Within DFT-PBE, rhombohedral O8SiSn3 (space group R-3, no. 148) is found to have a lowest optical phonon at the zone centre (negative if imaginary) of 90.43 cm⁻¹.

TiSnS4 (space group Imma) was studied in DFT-PBEsol, where its volume equals 21.5 Å³ per atom.

tetragonal AgLaSe8W2 (space group I-4, no. 82) was studied in DFT-PBEsol, where its volume equals 25.8 Å³ per atom.

Within DFT-r2SCAN, MgGa3 (space group Pm-3m) is found to have a density of states within about 0.2 eV of the Fermi level of 0.324 states/eV per atom and a mean Fermi velocity of 13.54 10⁵ m/s.